| compound | system | method | remark | result |
|---|---|---|---|---|
| the aqueous cleavage of the Si-N bond of Si(NH2)3-NHSiH3 (a cluster model of silicon nitride) by H3PO4 with H3O⁺ | 3 further explicit waters, etchant at 1 mol/L, its parts already together, associative path | ωB97M-V/C-PCM//B3LYP-D4 | this method missed its lab check | Gibbs energy ΔG of the post-reactive complex relative to the reactants at infinite separation (25 °C) -112.7 kJ mol⁻¹ |
| amorphous As2Se3 network | reaction Se-Se + H2 → Se-H + H-Se of one molecule with one Se-Se bond, at one 2.37 Å bond picked for a low transition state, with the attacked Se bonded to 1 Se and 1 As, and the leaving Se to 1 Se and 1 As at an angle of 86° to the bond | transition-state theory on r2SCAN+rVV10 | not checked against measurements; a learned potential made the glass; other bonds change too; no tunnelling or back reaction | common logarithm of the preexponential factor A in s⁻¹ (T = 25 °C, zero-point contribution included) 11.6; log10 of the rate constant in s⁻¹ from the pre-reaction complex at 400 °C 1.7; log10 of the reaction rate per bond in s⁻¹ at 400 °C, in equilibrium with the gas at 1 bar -3.8; common logarithm of the preexponential factor A in s⁻¹ (T = 400 °C, zero-point contribution included) 11.2; log10 of the rate constant in s⁻¹ from the pre-reaction complex at 900 °C 5.5; log10 of the reaction rate per bond in s⁻¹ at 900 °C, in equilibrium with the gas at 1 bar 0.6 |
| short-circuited W(110)/Hf0.5Zr0.5O2(001)/W(110) capacitor with a polar Pca2_1 film | 8 cation planes thick, ordered alloy, at +1% biaxial strain, bcc W strained to fit the film, abrupt single-domain model, polarization counted from cubic fluorite | LDA on r2SCAN+rVV10 geometries | the same calculation in r2SCAN+rVV10 missed its lab check; includes any change in the interface's bonding | ΔΦ_B for electrons (P away from electrode − P toward electrode) -0.49 eV |
| gaseous SnH2(SiH3) | name: dihydrido(silyl)tin | binary-encounter-Bethe (BEB) theory on G0W0 levels//ωB97X-D3(BJ) | not checked against measurements | k_ion (Maxwellian electrons, k_BT = 2 eV) 6.2e-16 m³/s; k_ion (Maxwellian electrons, k_BT = 3 eV) 4e-15 m³/s; k_ion (Maxwellian electrons, k_BT = 5 eV) 2.2e-14 m³/s; k_ion (Maxwellian electrons, k_BT = 10 eV) 9.3e-14 m³/s |